Q: What does SevenNet-l3i5 (machine-learned potential) give for trigonal Ni3PdPt2 in No. 156?
A: The ΔEf is 0.10 eV/atom.

Q: What does PET-OMat-S (machine-learned potential) give for CrRu in Pm-3m?
A: The V/N is 13.4 Å3/atom.

Task: estimate the optPBE-vdW result for monoclinic Fe3MoB4 in No. 6.
Answer: calculated electronic band gap 0.00 eV

Q: What does GW (G₀W₀@r2SCAN) give for trigonal ordered SnTe0.25S1.75 in No. 156 (-1.5% (0001) biaxial strain)?
A: The calculated electronic band gap is 1.58 eV.

Task: estimate the r2SCAN result for rhombohedral YNaK2Cl6 in No. 148.
Answer: median optical excitation energy 10.19 eV

Q: What does HSE06 give for triclinic Au2InSb in No. 2 (remark: doubtful: it includes the strain energy of another functional's geometry)?
A: The energy per atom referenced to the Pm atomic arrangement is -1.021 meV per atom.

Q: What does PBEsol give for MoNiCu5 in Cm (on the lattice of CoNiCu5)?
A: The average nearest-neighbor distance is 2.432 angstrom and the average distance from the Mo site to its 12 nearest neighbors is 2.550 angstrom.

Q: What does HSE06 give for orthorhombic ordered Sr2InZn3Sn1.5Ge2.5 in No. 42 (-1.5% (001) biaxial strain)?
A: The calculated electronic band gap is 0.00 eV.

Task: estimate the PET-OMat-S (machine-learned potential) result for HfCoGa2 in Cmcm (remark: without LO-TO splitting).
Answer: highest Γ-point phonon frequency 252 1/cm

Q: What does PBEsol give for trigonal V2MnBaK2O8 in No. 164 (+2% (11-20) biaxial strain)?
A: The calculated electronic band gap is 1.31 eV.

Task: estimate the LDA result for tetragonal PbHfSc in No. 129.
Answer: calculated electronic band gap 0.00 eV

Q: What does PBEsol give for orthorhombic CoGeO3 in No. 63 (same cell size and shape as MnGeO3)?
A: The magnetic moment per atom is 0.60 μB/atom.

Q: What does PET-OMat-S (machine-learned potential) give for Tl2LiAgBr2Cl2 in Pmm2 (remark: without LO-TO splitting)?
A: The highest Γ-point phonon frequency is 228 1/cm.

Task: estimate the GW (G₀W₀@HSE06) result for Ag3GeF7 in R3m (+3% uniaxial strain along [11-20]).
Answer: calculated minimum vertical band gap 3.962 eV

Q: What does PBEsol give for In4AlAs2Sb3 in Imm2?
A: The minimum optical phonon frequency ω_min at the Γ point (imaginary modes negative) is 33.40 1/cm.

Q: What does PET-OMat-S (machine-learned potential) give for rhombohedral Fe3Zn2Ge in No. 166?
A: The bulk modulus B0 is 127 GPa.

Q: What does r2SCAN+D3(BJ) give for rhombohedral S?
A: The average electron effective mass is 0.97 m₀.

Q: What does PBEsol give for monoclinic GaIn5N3As3 in No. 8?
A: The V/N is 20.3 Å3/atom.

Q: What does PBEsol give for Mn5Ga2C3 in R-3m (on the lattice of Ti5Ga2C3)?
A: The density of states within about 0.2 eV of the Fermi energy is 0.626 states/eV per atom, the spin polarisation of the electronic states near the Fermi level is -31.78 % and the maximum local spin moment is 2.465 μ_B.

Q: What does PET-OMat-S (machine-learned potential) give for orthorhombic ordered Ba3ZnGa0.5In1.5 in No. 71?
A: The V/N is 37.4 Å3/atom.

Q: What does r2SCAN+rVV10 give for tetragonal FeYB in No. 129 (under biaxial strain of +3% in the (001) plane, other dimensions fixed) (remark: doubtful: it relaxed to a cell whose proportions differ from the given one's by over 8%)?
A: The magnetic moment per atom is 0.52 μB/atom.

Q: What does r2SCAN+D3(BJ) give for C6H16O14 in P-1?
A: The average electron effective mass is 0.68 m₀.

Q: What does SOGGA give for hexagonal Zr3CdC2 in No. 194?
A: The ΔEf is -0.72 eV/atom.

Q: What does mBJ+SOC give for tetragonal Al2Se3 in No. 109?
A: The harmonic mean of the directional hole effective masses is 0.799 m₀.

Task: estimate the G0W0+BSE result for monoclinic CH3F in No. 14.
Answer: binding energy E_bind of the lowest momentum-direct exciton 3.570 eV, photon energy of the first optically allowed exciton resonance 10.19 eV and refractive index at λ = 589 nm from the Bethe–Salpeter equation 1.399

Task: estimate the r2SCAN result for tetragonal InFe6Sb in No. 123.
Answer: density of states within about 0.2 eV of the Fermi energy 0.411 states/eV per atom, spin polarisation of the electronic states near the Fermi level -18.75 %, maximum local spin moment 2.828 μ_B and orbital moment of the most magnetic element 0.055 μ_B

Task: estimate the PBE0 result for monoclinic C4Se6 in No. 14 (at 4 GPa).
Answer: calculated minimum vertical band gap 2.244 eV

Q: What does LDA give for monoclinic Sn2TeSe6 in No. 12?
A: The calculated minimum vertical band gap is 0.776 eV.

Q: What does HSE06+BSE give for scheelite-type CaMoO4 in I41/a?
A: The binding energy E_bind of the lowest momentum-direct exciton is 1.442 eV, the photon energy of the first optically allowed exciton resonance is 3.944 eV and the refractive index at λ = 589 nm from the Bethe–Salpeter equation is 2.079.
When it is measured, the refractive index is 1.97 (powellite, at 589 nm, single listed index).

Q: What does HSE06 give for monoclinic SbAsTe3 in No. 11 (same cell size and shape as BiAsTe3)?
A: The calculated electronic band gap is 0.54 eV.

Task: estimate the PBEsol result for NaLaTa2O6 in Fm-3m.
Answer: V/N 12.7 Å3/atom

Q: What does PBEsol give for rhombohedral Co4MnTe6 in No. 148 (-1% (0001) biaxial strain) (remark: not the ground state)?
A: The a-axis length is 6.639 angstrom, the cell parameter along the c axis is 15.92 angstrom, the density is 8.658 g/cm^3, the average nearest-neighbor distance is 2.544 angstrom, the shortest Te–X distance (X in the first shell) is 2.533 angstrom and the distance from Te to its farthest first-shell neighbor is 2.637 angstrom.